First-principles data

According to r2SCAN on HSE06 geometries, Ca on Al's site in wurtzite AlN (P63mc) (charge +1, spin 1, about Cs symmetry, nucleus: N with 4 Al at 1.86 to 1.91 Å, 2.8 Å from the atom with the most spin, mean of 2 alike) has a ¹⁴N nuclear quadrupole coupling constant of -0.12 MHz and a Voronoi atomic spin population ρ of 0.066 electrons.